DFT results

When AlMnSr2AsO3 [No. 129] is calculated with PET-OMat, harmonic (on a structure that the potential relaxed and DFT didn't), the lowest Γ-point optical phonon frequency from a machine-learned potential (negative if imaginary) is 64 cm^-1, the highest zone-centre mode wavenumber from an ML force field neglecting LO/TO splitting is 688 cm^-1, the phonon ω_min over cell-doubling q (ML potential, < 0 if imaginary) is 34 cm^-1, the MLIP minimum phonon frequency ω_min (negative if imaginary, otherwise 0) is 0 cm^-1, the phonon ω_max (MLIP) is 688 cm^-1 and the average phonon frequency from a machine-learning interatomic potential is 279 cm^-1.

When Sr2Li17 [No. 166] (element: Sr) is calculated with a learned potential, harmonic, on a structure that the potential relaxed and DFT didn't, the lowest Γ-point optical phonon frequency from a machine-learned potential (negative if imaginary) is 61 cm^-1, the highest zone-centre mode wavenumber from an ML force field neglecting LO/TO splitting is 350 cm^-1, the phonon ω_min over cell-doubling q (ML potential, < 0 if imaginary) is 48 cm^-1, the MLIP minimum phonon frequency ω_min (negative if imaginary, otherwise 0) is 0 cm^-1, the phonon ω_max (MLIP) is 358 cm^-1 and the average phonon frequency from a machine-learning interatomic potential is 200 cm^-1.